{"compound": "marcasite iron ditelluride", "method": "r2SCAN", "square root of the per-axis mean-square displacement (MSD) of Fe at 0 K [Å]": 0.037, "square root of the per-axis mean-square displacement (MSD) of Te at 0 K [Å]": 0.032}
{"compound": "fcc copper", "method": "r2SCAN", "square root of the per-axis mean-square displacement (MSD) of Cu at 0 K [Å]": 0.042}
{"compound": "CuBiLa₂S₅", "space_group": "No. 62", "method": "r2SCAN", "square root of the per-axis mean-square displacement (MSD) of La at 0 K [Å]": 0.037, "square root of the per-axis mean-square displacement (MSD) of Bi at 0 K [Å]": 0.035, "square root of the per-axis mean-square displacement (MSD) of Cu at 0 K [Å]": 0.057, "square root of the per-axis mean-square displacement (MSD) of S at 0 K [Å]": 0.053}
{"compound": "CoGeRuO6", "space_group": "P-31c", "method": "r²SCAN+U", "square root of the per-axis mean-square displacement (MSD) of Co at 0 K [Å]": 0.040, "square root of the per-axis mean-square displacement (MSD) of Ge at 0 K [Å]": 0.036, "square root of the per-axis mean-square displacement (MSD) of Ru at 0 K [Å]": 0.031, "square root of the per-axis mean-square displacement (MSD) of O at 0 K [Å]": 0.052}
{"compound": "aluminum nitride", "space_group": "No. 136", "method": "r2SCAN", "square root of the per-axis mean-square displacement (MSD) of Al at 0 K [Å]": 0.042, "square root of the per-axis mean-square displacement (MSD) of N at 0 K [Å]": 0.048}
{"compound": "Pt₈Ti", "space_group": "No. 139", "method": "r2SCAN", "square root of the per-axis mean-square displacement (MSD) of Ti at 0 K [Å]": 0.042, "square root of the per-axis mean-square displacement (MSD) of Pt at 0 K [Å]": 0.028}
{"compound": "X1-holmium monosilicate", "method": "r2SCAN", "square root of the per-axis mean-square displacement (MSD) of Ho at 0 K [Å]": 0.030, "square root of the per-axis mean-square displacement (MSD) of Si at 0 K [Å]": 0.039, "square root of the per-axis mean-square displacement (MSD) of O at 0 K [Å]": 0.055}
{"compound": "Zn₃LaAs₃", "space_group": "No. 62", "method": "r2SCAN", "square root of the per-axis mean-square displacement (MSD) of La at 0 K [Å]": 0.039, "square root of the per-axis mean-square displacement (MSD) of Zn at 0 K [Å]": 0.049, "square root of the per-axis mean-square displacement (MSD) of As at 0 K [Å]": 0.042}
{"compound": "CrGaF₆", "space_group": "No. 148", "method": "r²SCAN+U", "square root of the per-axis mean-square displacement (MSD) of Ga at 0 K [Å]": 0.036, "square root of the per-axis mean-square displacement (MSD) of Cr at 0 K [Å]": 0.037, "square root of the per-axis mean-square displacement (MSD) of F at 0 K [Å]": 0.060}
{"compound": "LaCo3O6", "space_group": "C2/m", "method": "r²SCAN+U", "square root of the per-axis mean-square displacement (MSD) of La at 0 K [Å]": 0.035, "square root of the per-axis mean-square displacement (MSD) of Co at 0 K [Å]": 0.032, "square root of the per-axis mean-square displacement (MSD) of O at 0 K [Å]": 0.049}
{"compound": "MnSrBaO₄", "space_group": "No. 107", "method": "r²SCAN+U", "square root of the per-axis mean-square displacement (MSD) of Ba at 0 K [Å]": 0.033, "square root of the per-axis mean-square displacement (MSD) of Sr at 0 K [Å]": 0.039, "square root of the per-axis mean-square displacement (MSD) of Mn at 0 K [Å]": 0.035, "square root of the per-axis mean-square displacement (MSD) of O at 0 K [Å]": 0.057}
{"compound": "Ba3Al2N4", "space_group": "C2/c", "method": "r2SCAN", "square root of the per-axis mean-square displacement (MSD) of Ba at 0 K [Å]": 0.041, "square root of the per-axis mean-square displacement (MSD) of Al at 0 K [Å]": 0.045, "square root of the per-axis mean-square displacement (MSD) of N at 0 K [Å]": 0.060}
{"compound": "SnHfO₄", "space_group": "No. 119", "method": "r2SCAN", "square root of the per-axis mean-square displacement (MSD) of Hf at 0 K [Å]": 0.027, "square root of the per-axis mean-square displacement (MSD) of Sn at 0 K [Å]": 0.029, "square root of the per-axis mean-square displacement (MSD) of O at 0 K [Å]": 0.056}
{"compound": "Cs2SO4", "space_group": "Pnma", "method": "r2SCAN", "square root of the per-axis mean-square displacement (MSD) of Cs at 0 K [Å]": 0.048, "square root of the per-axis mean-square displacement (MSD) of S at 0 K [Å]": 0.049, "square root of the per-axis mean-square displacement (MSD) of O at 0 K [Å]": 0.074}
{"compound": "gallium orthoarsenate", "space_group": "No. 109", "method": "r2SCAN", "square root of the per-axis mean-square displacement (MSD) of Ga at 0 K [Å]": 0.035, "square root of the per-axis mean-square displacement (MSD) of As at 0 K [Å]": 0.032, "square root of the per-axis mean-square displacement (MSD) of O at 0 K [Å]": 0.050}
{"compound": "ZnCu₂Sr₂O₂Se₂", "space_group": "No. 139", "method": "r2SCAN", "square root of the per-axis mean-square displacement (MSD) of Sr at 0 K [Å]": 0.041, "square root of the per-axis mean-square displacement (MSD) of Cu at 0 K [Å]": 0.060, "square root of the per-axis mean-square displacement (MSD) of Zn at 0 K [Å]": 0.045, "square root of the per-axis mean-square displacement (MSD) of O at 0 K [Å]": 0.061, "square root of the per-axis mean-square displacement (MSD) of Se at 0 K [Å]": 0.043}
{"compound": "CrSbO4", "space_group": "Cmmm", "method": "r²SCAN+U", "square root of the per-axis mean-square displacement (MSD) of Cr at 0 K [Å]": 0.035, "square root of the per-axis mean-square displacement (MSD) of Sb at 0 K [Å]": 0.027, "square root of the per-axis mean-square displacement (MSD) of O at 0 K [Å]": 0.052}
{"compound": "Cu2CdSnTe4", "space_group": "I-42m", "method": "r²SCAN+rVV10", "square root of the per-axis mean-square displacement (MSD) of Cu at 0 K [Å]": 0.054, "square root of the per-axis mean-square displacement (MSD) of Cd at 0 K [Å]": 0.047, "square root of the per-axis mean-square displacement (MSD) of Sn at 0 K [Å]": 0.040, "square root of the per-axis mean-square displacement (MSD) of Te at 0 K [Å]": 0.041}
{"compound": "ZnNi₄Zr", "space_group": "No. 216", "method": "r2SCAN", "square root of the per-axis mean-square displacement (MSD) of Zr at 0 K [Å]": 0.036, "square root of the per-axis mean-square displacement (MSD) of Ni at 0 K [Å]": 0.041, "square root of the per-axis mean-square displacement (MSD) of Zn at 0 K [Å]": 0.046}
{"compound": "PaBa₂O₄", "space_group": "No. 55", "method": "r2SCAN", "square root of the per-axis mean-square displacement (MSD) of Ba at 0 K [Å]": 0.036, "square root of the per-axis mean-square displacement (MSD) of Pa at 0 K [Å]": 0.028, "square root of the per-axis mean-square displacement (MSD) of O at 0 K [Å]": 0.063}
{"compound": "CrAuS₄", "space_group": "No. 10", "method": "r2SCAN", "square root of the per-axis mean-square displacement (MSD) of Au at 0 K [Å]": 0.032, "square root of the per-axis mean-square displacement (MSD) of Cr at 0 K [Å]": 0.041, "square root of the per-axis mean-square displacement (MSD) of S at 0 K [Å]": 0.049}
{"compound": "Na2PtH4", "space_group": "I4/mmm", "method": "r2SCAN", "square root of the per-axis mean-square displacement (MSD) of Na at 0 K [Å]": 0.072, "square root of the per-axis mean-square displacement (MSD) of Pt at 0 K [Å]": 0.038, "square root of the per-axis mean-square displacement (MSD) of H at 0 K [Å]": 0.148}
{"compound": "Gd3Y13O24", "space_group": "C2", "method": "r2SCAN", "square root of the per-axis mean-square displacement (MSD) of Gd at 0 K [Å]": 0.030, "square root of the per-axis mean-square displacement (MSD) of Y at 0 K [Å]": 0.034, "square root of the per-axis mean-square displacement (MSD) of O at 0 K [Å]": 0.055}
{"compound": "BiYO₄", "space_group": "No. 13", "method": "r2SCAN", "square root of the per-axis mean-square displacement (MSD) of Y at 0 K [Å]": 0.035, "square root of the per-axis mean-square displacement (MSD) of Bi at 0 K [Å]": 0.028, "square root of the per-axis mean-square displacement (MSD) of O at 0 K [Å]": 0.057}